DFT results

Compound	Space group	Case	Method	Remark	Result
gas-phase reaction AlH2(Me-amd) → AlH(Me-amd) + H	-	Me-amd: N,N'-dimethylacetamidinate	RPBE//PBE0-D3(BJ)	not checked against measurements	ΔH_rxn at 298 K 333.2 kJ mol⁻¹
gaseous SnH2(PH3)	-	name: dihydrido(phosphine)tin	binary-encounter-Bethe (BEB) theory on Hartree-Fock orbitals with an ωB97M-V threshold	not checked against measurements	total electron-impact ionization cross section at 10 eV 0.835 Å²; total electron-impact ionization cross section at 12 eV 1.87 Å²; total electron-impact ionization cross section at 15 eV 3.60 Å²; total electron-impact ionization cross section at 20 eV 6.15 Å²; total electron-impact ionization cross section at 30 eV 9.09 Å²; total electron-impact ionization cross section at 50 eV 10.5 Å²
Cu	Fm-3m, cubic	Cu vacancy at the (111) coherent twin boundary	DFT-r2SCAN	-	relaxation volume far from the fault -3.8 Å3
isolated indium atom on a free-standing hexagonal BN monolayer with a quadruple vacancy, formed by removing one B atom and the three atoms bonded to it	-	-	rev-vdW-DF2 on r²SCAN+rVV10 geometries	the same calculation in r2SCAN+rVV10 missed its lab check	E_b at the lowest-energy site, relative to the free atom (positive = bound) 1.10 eV; saddle-point energy for passing through, measured from the free-atom limit 1.94 eV; energy of the most strongly bound site measured from the adatom state on the pristine sheet -0.81 eV; relative energy of the pass-through transition state (zero: adatom on pristine sheet) 2.23 eV
Zn/Hf co-doped zinc-blende GaN (16.7% Zn and 16.7% Hf, as fractions of cation sites)	-	zero stress, one Ga32Zn8Hf8N48 special quasirandom structure (SQS)	DFT-r2SCAN	not checked against measurements	total energy difference with respect to the wurtzite phase 10.5 meV per formula unit
gaseous MoCpH(CO)3	-	name: tricarbonyl(cyclopentadienyl)hydridomolybdenum	ωB97X-D3(BJ)	-	shortest Mo–C bond length (central atom to ligand) 1.980 Å; longest Mo(center)–C(ligand) distance 2.358 Å; center–ligand internuclear distance R(Mo–H) 1.700 Å; min ∠C-Mo-C 81 deg; max. bond angle C-Mo-C 105 deg; smallest angle at Mo between C and a Cp ring centroid 121 deg
wurtzite-structure Al0.67Sc0.33N with 12.5% anion-site occupancy by oxygen and 4.17% charge-compensating metal-site vacancies	-	zero stress, one Al30Sc16N42O6 special quasirandom structure (SQS)	r²SCAN+rVV10	-	volume per cation 22.97 Å3; c/a ratio 1.516; ⟨u⟩ 0.4042
an O vacancy in amorphous Ga2O3	-	180-atom sample no. 3	DFT-HSE06	a learned potential made the glass; not checked against measurements; the RPA puts such levels lower in energy	E_C − ε(+2/0) with each charge state at its lowest-energy site 0.29 eV